Simulation summary

Formula  Space group  Theory  Result
VCrFeGa  F-43m, No. 216  DFT (r2SCAN)  Drude plasma frequency 3.70 eV; rms electron group velocity at E_F 3.21 ×10⁵ m/s; interconnect figure of merit ρλ 12.1 ×10⁻¹⁶ Ω m²; degree of spin polarization of the current 44 %
SrYAg  I4mm, No. 107  DFT (r2SCAN)  Drude plasma frequency 2.80 eV; rms electron group velocity at E_F 3.78 ×10⁵ m/s; interconnect figure of merit ρλ 26.2 ×10⁻¹⁶ Ω m²; lowest free-carrier plasma energy 2.00 eV; largest principal plasma frequency 3.12 eV; ρλ product along the best axis 22.1 ×10⁻¹⁶ Ω m²
LaCePd₆  P4/mmm, No. 123  DFT (r2SCAN)  Drude plasma frequency 2.84 eV; rms electron group velocity at E_F 3.18 ×10⁵ m/s; interconnect figure of merit ρλ 27.7 ×10⁻¹⁶ Ω m²; lowest free-carrier plasma energy 2.54 eV
Y₂ZrNi₂  Immm, No. 71  DFT (r2SCAN)  Drude plasma frequency 3.08 eV; rms electron group velocity at E_F 2.85 ×10⁵ m/s; interconnect figure of merit ρλ 16.5 ×10⁻¹⁶ Ω m²; lowest free-carrier plasma energy 2.22 eV; largest principal plasma frequency 3.58 eV; ρλ product along the best axis 13.6 ×10⁻¹⁶ Ω m²
La₂RuSi₂  C2/m, No. 12  DFT (r2SCAN)  Drude plasma frequency 1.56 eV; rms electron group velocity at E_F 2.13 ×10⁵ m/s; interconnect figure of merit ρλ 46.3 ×10⁻¹⁶ Ω m²; lowest free-carrier plasma energy 1.40 eV; largest principal plasma frequency 1.68 eV; ρλ product along the best axis 42.0 ×10⁻¹⁶ Ω m²
Sr₈Ag₂Si  Cm, No. 8  DFT (r2SCAN)  Drude plasma frequency 0.71 eV; rms electron group velocity at E_F 1.35 ×10⁵ m/s; interconnect figure of merit ρλ 147 ×10⁻¹⁶ Ω m²; lowest free-carrier plasma energy 0.56 eV; largest principal plasma frequency 0.86 eV; ρλ product along the best axis 106 ×10⁻¹⁶ Ω m²
BaCaAl₂  C2/m, No. 12  DFT (r2SCAN)  Drude plasma frequency 1.24 eV; rms electron group velocity at E_F 2.77 ×10⁵ m/s; interconnect figure of merit ρλ 95.8 ×10⁻¹⁶ Ω m²; lowest free-carrier plasma energy 0.99 eV; largest principal plasma frequency 1.48 eV; ρλ product along the best axis 71.3 ×10⁻¹⁶ Ω m²
BaSrInGa  F-43m, No. 216  DFT (r2SCAN)  Drude plasma frequency 0.70 eV; rms electron group velocity at E_F 3.84 ×10⁵ m/s; interconnect figure of merit ρλ 431 ×10⁻¹⁶ Ω m²; degree of spin polarization of the current 95 %
Ba₂MgAu  R3m, No. 160  r2SCAN+rVV10  Drude plasma frequency 2.36 eV; rms electron group velocity at E_F 3.21 ×10⁵ m/s; interconnect figure of merit ρλ 31.1 ×10⁻¹⁶ Ω m²; lowest free-carrier plasma energy 1.70 eV; largest principal plasma frequency 2.62 eV; ρλ product along the best axis 26.1 ×10⁻¹⁶ Ω m²
BaRhSi  P4/nmm  r2SCAN+rVV10  Drude plasma frequency 2.30 eV; rms electron group velocity at E_F 3.53 ×10⁵ m/s; interconnect figure of merit ρλ 34.8 ×10⁻¹⁶ Ω m²; lowest free-carrier plasma energy 1.40 eV; largest principal plasma frequency 2.64 eV; ρλ product along the best axis 27.3 ×10⁻¹⁶ Ω m²
Sr₂CaMg  Imm2, No. 44  DFT (r2SCAN)  Drude plasma frequency 2.84 eV; rms electron group velocity at E_F 3.36 ×10⁵ m/s; interconnect figure of merit ρλ 23.4 ×10⁻¹⁶ Ω m²; lowest free-carrier plasma energy 2.38 eV; largest principal plasma frequency 3.21 eV; ρλ product along the best axis 18.4 ×10⁻¹⁶ Ω m²
Ba₂Sr₄Ca₃  C2/m, No. 12  DFT (r2SCAN)  Drude plasma frequency 0.71 eV; rms electron group velocity at E_F 1.82 ×10⁵ m/s; interconnect figure of merit ρλ 208 ×10⁻¹⁶ Ω m²; lowest free-carrier plasma energy 0.40 eV; largest principal plasma frequency 0.83 eV; ρλ product along the best axis 157 ×10⁻¹⁶ Ω m²
V₆Ru₅Pt  Immm, No. 71  DFT (r2SCAN)  Drude plasma frequency 4.35 eV; rms electron group velocity at E_F 3.19 ×10⁵ m/s; interconnect figure of merit ρλ 9.49 ×10⁻¹⁶ Ω m²; lowest free-carrier plasma energy 4.30 eV; largest principal plasma frequency 4.39 eV; ρλ product along the best axis 8.91 ×10⁻¹⁶ Ω m²
Ba4MgGa3  Pmm2  DFT (r2SCAN)  Drude plasma frequency 1.90 eV; rms electron group velocity at E_F 2.37 ×10⁵ m/s; interconnect figure of merit ρλ 34.6 ×10⁻¹⁶ Ω m²; lowest free-carrier plasma energy 1.19 eV; largest principal plasma frequency 2.71 eV; ρλ product along the best axis 18.7 ×10⁻¹⁶ Ω m²
Ba₂Ca₃Mg₂  Cmmm, No. 65  DFT (r2SCAN)  Drude plasma frequency 2.45 eV; rms electron group velocity at E_F 3.07 ×10⁵ m/s; interconnect figure of merit ρλ 29.4 ×10⁻¹⁶ Ω m²; lowest free-carrier plasma energy 0.93 eV; largest principal plasma frequency 3.03 eV; ρλ product along the best axis 20.3 ×10⁻¹⁶ Ω m²
La₄SbN₂  Cmcm, No. 63  DFT (r2SCAN)  Drude plasma frequency 1.69 eV; rms electron group velocity at E_F 2.43 ×10⁵ m/s; interconnect figure of merit ρλ 44.0 ×10⁻¹⁶ Ω m²; lowest free-carrier plasma energy 1.39 eV; largest principal plasma frequency 2.15 eV; ρλ product along the best axis 30.2 ×10⁻¹⁶ Ω m²